Calculated properties

| formula | space group | theory | result |
|---|---|---|---|
| Bi2GaAsTe6 | R-3, rhombohedral | r²SCAN+rVV10 | net magnetic moment 0.0 μB per atom |
| Ti2Fe2Ir2ZnSi | R-3m, rhombohedral | DFT-r2SCAN | net magnetic moment 0.0 μB per atom |
| CdSnI6 | R3, rhombohedral | r²SCAN+rVV10 | volume 39 Å³ per atom |
| L12 Mg3Sn | - | DFT-r2SCAN | shear modulus 28 GPa; Young's modulus 71 GPa |